Simulation summary

Task: estimate the rSCAN result for TaVN2 (Imm2) (fixed TaNbN2 cell).
Answer: electronic DOS in a window of about ±0.2 eV centered on the Fermi energy 0.074 states/eV per atom

Task: estimate the GGA-PBEsol result for Cu2PF (R-3m) (under an applied pressure of 4 GPa).
Answer: electronic DOS in a window of about ±0.2 eV centered on the Fermi energy 0.302 states/eV per atom and average vF 6.252 10⁵ m/s

Task: estimate the GGA-PBE result for PtPd3Si4 (Pm) ((010) in-plane biaxial strain of +2.4%).
Answer: electronic DOS in a window of about ±0.2 eV centered on the Fermi energy 0.287 states/eV per atom, energy relative to the unstrained structure 7.837 meV per atom and average in-plane stress (tensile positive) 3.111 GPa

Task: estimate the GGA-PBE result for hexagonal MnNiGe.
Answer: electronic DOS in a window of about ±0.2 eV centered on the Fermi energy 0.709 states/eV per atom, spin polarization near the Fermi level -19.56 % and largest local spin magnetic moment μ_spin 2.911 Bohr magnetons

Task: estimate the r²SCAN result for ferrite (Fe) ((001)-plane biaxial strain: +2%, cell clamped out of plane).
Answer: electronic DOS in a window of about ±0.2 eV centered on the Fermi energy 0.761 states/eV per atom, average vF 4.391 10⁵ m/s, spin polarization near the Fermi level -67.68 % and largest local spin magnetic moment μ_spin 2.718 Bohr magnetons
When unstrained Fe (Im-3m) is measured, the ordered moment is 2.18 μB (for Fe, net of 3d and 4s parts, neutron diffraction).

Task: estimate the GGA-PBE result for TaV3C4 (Cmmm).
Answer: electronic DOS in a window of about ±0.2 eV centered on the Fermi energy 0.500 states/eV per atom

Task: estimate the GGA-PBE result for PbGeSi6 (P3m1).
Answer: electronic DOS in a window of about ±0.2 eV centered on the Fermi energy 0.152 states/eV per atom

Q: What does SCAN give for RuIr (P-6m2) (remark: doubtful)?
A: The electronic DOS in a window of about ±0.2 eV centered on the Fermi energy is 0.831 states/eV per atom.